Nb-doped tetragonal PbTiO3 (Nb on the Ti site at a head-to-tail 90° (101) domain wall), q = +1, defect at (x, y, z) = (0.5, 0.5, 0.5) in the nonpolar parent cell, 1 defect/89 Å² of DW by PBEsol on r2SCAN+rVV10 geometries (remark: not checked against measurements; a lower bound) => barrier for the same area of wall without the defect 0.047 eV
N in place of O at the 180° domain wall on (010) in polar orthorhombic (Pca21) HfO2, with the tetragonal pattern kept and the polar layers in register, at -1% biaxial strain across the polar axis, charge -1, defect at (0.25, 0.25, 0.25) of the non-polar parent's cell, 4-fold O site, one defect per 53 Å² of wall, wall moving with oxygen staying in its cation tetrahedron by LDA on r2SCAN+rVV10 geometries (remark: not checked against measurements) => barrier for the same area of wall without the defect 0.128 eV
substitutional Al_Hf defect at the (110) 180° domain wall of Pca2_1 HfO2, with the tetragonal pattern reversed and the polar layers in register, charge -1, defect at (0, 0, 0) of the non-polar parent's cell, one defect per 73 Å² of wall, wall moving with oxygen crossing the cation plane by HSE06 on r2SCAN+rVV10 geometries (remark: not checked against measurements; depends on the cell's width) => barrier for the same area of wall without the defect 0.308 eV
Ti_Zn substitutional defect at the 180° DW on (21-30) in wz-ZnO, an IDB* broken by a kink at every 2.5 cells, which steps forward by shifting these kinks along, carrying one defect of charge +2 on every 89 Å² of wall by LDA on r2SCAN+rVV10 geometries (remark: not checked against measurements) => barrier for the same area of wall without the defect 0.524 eV
N in place of O at the 180° domain wall on (010) in polar orthorhombic (Pca21) Hf0.5Zr0.5O2, with the tetragonal pattern kept and the polar layers in register, cations ordered in planes that alternate along c, charge -1, defect at (0.25, 0.25, 0.25) of the non-polar parent's cell, 4-fold O site, one defect per 53 Å² of wall, wall moving with oxygen staying in its cation tetrahedron by PBEsol on r2SCAN+rVV10 geometries (remark: not checked against measurements) => barrier for the same area of wall without the defect 0.127 eV
La substituting for Hf paired with an O vacancy at the 180° domain wall on (010) in polar orthorhombic (Pca2₁) Hf0.5Zr0.5O2, Pbca-type DW (tetragonal-mode reversal, no polar-layer shift), alternating (001) cation planes, charge state +1, complex at (0, 0, 0) and (-0.25, -0.25, -0.25) of the nonpolar parent, 3-coordinate O site, 53 Å² of DW per complex, DW migration with O crossing the cation plane by r2SCAN+rVV10 (remark: not checked against measurements) => barrier for the same area of wall without the defect 0.743 eV
Y in place of Hf paired with a vacancy of O at the 180° domain wall on (100) in polar orthorhombic (Pca21) HfO2, with the tetragonal pattern reversed and the polar layers in register, charge +1, defect at (0, 0, 0) and (0.25, -0.25, -0.25) of the non-polar parent's cell, 3-fold O site, one defect per 51 Å² of wall, wall moving with oxygen crossing the cation plane by LDA on r2SCAN+rVV10 geometries (remark: not checked against measurements) => barrier for the same area of wall without the defect 0.124 eV
a vacancy of O at the 180° domain wall on (010) in polar orthorhombic (Pca21) HfO2, with the tetragonal pattern kept and the polar layers in register, at -1% biaxial strain across the polar axis, charge +2, defect at (0.25, 0.25, 0.25) of the non-polar parent's cell, 4-fold O site, one defect per 53 Å² of wall, wall moving with oxygen staying in its cation tetrahedron by r2SCAN on r2SCAN+rVV10 geometries (remark: not checked against measurements) => barrier for the same area of wall without the defect 0.235 eV